An In atom (bonded to 6 O; 2.85 Å from the defect) at interstitial H (charge +1; as a hydroxyl; nearest metals In at 2.6 Å, In at 2.6 Å, In at 2.8 Å, Ga at 3.3 Å and In at 3.3 Å) in amorphous InGaZnO4 was studied in LAK on r2SCAN geometries (remark: such values missed their lab check, which had only other elements; a learned potential made the glass), where its C_Q(¹¹⁵In) equals 218 MHz.